{"formula": "SrAg4Hg", "sg": "P-6m2", "xc": "PET-OMat-S (machine-learned potential)", "maximum zone-centre vibrational frequency of the computational cell [cm-1]": 174.1}
{"formula": "rhombohedral BaSrTe2O6", "sg": "R-3, rhombohedral", "xc": "DFT-PBEsol", "B0 [GPa]": 50}
{"formula": "tetragonal SrRu2GeAs", "sg": "I4mm, tetragonal", "case": "+3% equibiaxial strain in (001), other strain components zero", "xc": "PET-OMat-S (machine-learned potential)", "lowest zone-centre optic mode frequency (negative when imaginary) [cm-1]": 93.00}
{"formula": "α-O", "sg": "C2/m", "case": "at 3 GPa", "xc": "MN15-L", "largest local spin magnetic moment μ_spin [Bohr magnetons]": 0.838}
{"formula": "cubic magnesium hexafluorosilicate (MgSiF6)", "sg": "Fm-3m, cubic", "xc": "DFT (LDA)", "lowest zone-centre optic mode frequency (negative when imaginary) [cm-1]": -49.43}
{"formula": "tetragonal La2InCd", "sg": "P4/mmm, tetragonal", "xc": "DFT-PBEsol", "remark": "without LO-TO splitting", "maximum zone-center phonon frequency (no LO-TO splitting) [cm-1]": 104}
{"formula": "InB3Sb2As2", "sg": "R3m", "xc": "hybrid DFT (HSE06)", "theoretical band gap [eV]": 0.00}
{"formula": "Cd4As5P3", "sg": "P2", "xc": "hybrid DFT (HSE06)", "theoretical band gap [eV]": 1.14}
{"formula": "tetragonal yttrium niobate (YNbO4)", "sg": "I41/amd, tetragonal", "xc": "TASK", "theoretical band gap [eV]": 5.22, "measured": "YNbO4 (C2/c): optical gap 4.3 eV (luminescence excitation spectrum)"}
{"formula": "tetragonal Fe4Al3", "sg": "I4/mmm, tetragonal", "xc": "DFT (r2SCAN)", "atomic volume [Å^3/atom]": 12.7}
{"formula": "inverse perovskite Ti3InN", "case": "-2% (001) biaxial strain", "xc": "vdW-DF3-opt1", "average in-plane normal stress (+ tensile, − compressive) [GPa]": -2.779}
{"formula": "LaLuNb2O8", "sg": "Cm", "case": "+1% biaxial strain in the (001) plane", "xc": "PET-MAD-S 1.6 (machine-learned potential)", "atomic volume [Å^3/atom]": 13.4}
{"formula": "hexagonal NaAlAsH", "sg": "P63mc, hexagonal", "case": "at 6 gigapascals", "xc": "hybrid DFT (HSE06)", "lowest zone-centre optic mode frequency (negative when imaginary) [cm-1]": 78.00}
{"formula": "monoclinic Na2LaBiTe4", "sg": "P2/m, monoclinic", "xc": "DFT (r2SCAN)", "formation energy [eV atom⁻¹]": -1.15}
{"formula": "Cs2H2S", "sg": "I4/mmm", "xc": "DFT (r2SCAN)", "atomic volume [Å^3/atom]": 27.3}
{"formula": "tetragonal Ti2CoIr2CuGa2", "sg": "P-4m2, tetragonal", "xc": "HISS", "DOS near EF (about ±0.2 eV) [states/eV per atom]": 0.399, "spin polarisation near the Fermi level [%]": 28.96, "largest local spin magnetic moment μ_spin [Bohr magnetons]": 1.756}